Computed values

With rev-vdW-DF2//r²SCAN+rVV10, we obtain for the reaction O-[C4H12NSi]* + HfCp2Me2 → O-Hf(C5H5)2Me* + [C4H12NSi]Me (HfCp2Me2 = bis(cyclopentadienyl)dimethylhafnium) at a full inhibitor layer of bis(dimethylamino)dimethylsilane (bound by SiMe2(NMe2)2 + H* → SiC4H12N* + C2H7N; 2.1 per nm²), less one molecule per cell, on amorphous SiO2 with 4.1 OH/nm² (1.45 nm² cell) (remark: not checked against measurements; a higher saddle may lie on the way; from a constrained structure, not a true saddle; one patch of a glass that a learned potential made; the reference layer relaxed to a lower form; the slab has a lower form) a saddle-point energy relative to the isolated reactants of 2.22 eV and an energy barrier with respect to the adsorbed state of 2.95 eV.
With ωB97M-V//r²SCAN+rVV10, we obtain for the reaction O-H* + MoO2Cl2 → O-MoO2Cl* + HCl at a full inhibitor layer of butyl(dimethylamino)dimethylsilane (bound by SiMe2(nBu)(NMe2) + H* → SiC6H15* + C2H7N; 2.7 per nm²) on amorphous Al2O3 with 7.2 OH/nm² (1.11 nm² cell) (remark: not checked against measurements; one patch of a glass that a learned potential made; the slab has a lower form) a saddle-point energy relative to the isolated reactants of 1.04 eV, an energy barrier with respect to the adsorbed state of 1.53 eV, a ΔE_rxn (separated reactants → adsorbed products) of 0.76 eV and an overall energy change of reaction from isolated reactants to isolated products of 0.57 eV.
With r²SCAN+rVV10, we obtain for the reaction Hf(NMe2)4 → C8H23HfN4* + H* (by C-H scission; Hf(NMe2)4 = tetrakis(dimethylamido)hafnium) at a full inhibitor layer of ethanol (bound by EtOH → C2H5O* + ½ H2; 5.7 per nm²) on bare Ru(0001) (1.57 nm² cell) (remark: not checked against measurements; the inhibitors move aside, over an unknown barrier) a saddle-point energy relative to the isolated reactants of 0.90 eV, an energy barrier with respect to the adsorbed state of 1.57 eV, an ETS(inhibited) − ETS(uninhibited), each at its best site of 4.47 eV and a ΔE_rxn (separated reactants → adsorbed products) of 0.23 eV.
Calculations on the reaction [C5H7O2]* + Mo(MeCp)(CO)2(NO) → [C5H7O2]Mo(MeCp)(CO)(NO)* + CO (Mo(MeCp)(CO)2(NO) = dicarbonyl(methylcyclopentadienyl)(nitrosyl)molybdenum) at a full inhibitor layer of acetylacetone (enol) (bound by Hacac + NH2* → C5H7O2* + NH3; 3.4 per nm²), less one molecule per cell, on amorphous Si3N4 with 4.3 NH2 and 4.3 NH per nm² (1.16 nm² cell) with ωB97M-V//r²SCAN+rVV10 (remark: not checked against measurements; an unconfirmed saddle; its edge-sharing tetrahedra may be unusually reactive; one patch of a glass that a learned potential made; the slab has a lower form) yield a saddle-point energy relative to the isolated reactants of 1.06 eV and an energy barrier with respect to the adsorbed state of 1.99 eV.
Calculations on the reaction O-H* + HfCl4 → O-HfCl3* + HCl at a full inhibitor layer of butanethiol (bound by BuSH + OH* → C4H9S* + H2O; 3.3 per nm²), less one molecule per cell, on amorphous HfO2 with 6.7 OH/nm² (1.19 nm² cell) with ωB97M-V//r²SCAN+rVV10 (remark: not checked against measurements; an unconfirmed saddle; one patch of a glass that a learned potential made) yield a saddle-point energy relative to the isolated reactants of -0.89 eV, an energy barrier with respect to the adsorbed state of 0.90 eV and an ETS(inhibited) − ETS(uninhibited), each at its best site of 0.71 eV.
With r²SCAN+rVV10, we obtain for the reaction HfCl4 → HfCl3* + Cl* at a full inhibitor layer of N,N-dimethylaniline (bound by PhNMe2 → C8H10N* + ½ H2; 2.0 per nm²), less one molecule per cell, on W(110) (clean surface) (1.48 nm² cell) (remark: not checked against measurements; from a constrained structure, not a true saddle) a saddle-point energy relative to the isolated reactants of -3.28 eV, an energy barrier with respect to the adsorbed state of 0.25 eV and an ETS(inhibited) − ETS(uninhibited), each at its best site of -0.26 eV.
With optB88-vdW//r²SCAN+rVV10, we obtain for the reaction [C4H9S]* + Hf(OtBu)4 → OtBu* + [C4H9S]Hf(OtBu)3* (Hf(OtBu)4 = tetrakis(tert-butoxo)hafnium) at a full inhibitor layer of butanethiol (bound by BuSH → C4H9S* + ½ H2; 6.1 per nm²) on bare Cu(111) (1.48 nm² cell) (remark: not checked against measurements; a higher saddle may lie on the way; a surface atom is drawn up, over an unknown barrier; an inhibitor lifts off the surface, over an unknown barrier; an unconfirmed saddle) a saddle-point energy relative to the isolated reactants of 1.55 eV and an energy barrier with respect to the adsorbed state of 2.45 eV.
Calculations on the reaction Mo(PhEt)2 → C16H19Mo* + H* (by C-H scission; Mo(PhEt)2 = bis(ethylbenzene)molybdenum) at a full inhibitor layer of acetylacetone (enol) (bound by Hacac → C5H7O2* + ½ H2; 3.3 per nm²), less one molecule per cell, on Mo(110) (clean surface) (1.54 nm² cell) with rev-vdW-DF2//r²SCAN+rVV10 (remark: not checked against measurements) yield a saddle-point energy relative to the isolated reactants of 0.17 eV, an energy barrier with respect to the adsorbed state of 0.97 eV, an ETS(inhibited) − ETS(uninhibited), each at its best site of 3.26 eV and a ΔE_rxn (separated reactants → adsorbed products) of -1.05 eV.